Calculated properties

O interstitial near the amorphous HfO2/amorphous Al2O3 interface, 0.9 Å into the amorphous HfO2 from interface 1, bonded to 1 Hf + 1 O at charge +2, bonded to 2 Al + 1 Hf at charge -2 | DFT-r2SCAN (remark: one site in one model; the glass itself may hold the carrier; includes a wider rearrangement of the stack; not converged with the cell's size; the same calculation in HSE06 missed its lab check) | (+2/+1) charge transition level above the VBM of amorphous HfO2 0.28 eV | (+1/0) charge transition level above the VBM of amorphous HfO2 0.81 eV
missing O atom with F added, near the boundary of amorphous HfO2 on amorphous SiO2, within non-crystalline HfO2, 2.7 Å from interface no. 1 | TASK (remark: one site in one model; a metastable level in HSE06; the glass itself may hold the carrier; includes a wider rearrangement of the stack; the same calculation in HSE06 missed its lab check) | (0/-1) charge transition level above the VBM of amorphous HfO2 4.90 eV